the gas-phase oxidative addition Rh(C2H4)(acac) + NH3 → RhH(C2H4)(acac)(NH2), acac: acetylacetonate by ωB97X-D3(BJ) -> Hirshfeld charge on the Rh in the product 0.45 e
gas-phase oxidative addition RhCp + CH3CH2I → Rh(C2H5)CpI by ωB97X-D3(BJ) -> Hirshfeld charge on the Rh in the product 0.33 e
oxidative addition reaction RhCl3 + SiH4 → RhH(SiH3)Cl3 in the gas phase by ωB97X-D3(BJ) (remark: a ground state's spin is unsure; a species has a lower, rearranged form; the bond is only partly broken in the product) -> Hirshfeld charge on the Rh in the product 0.39 e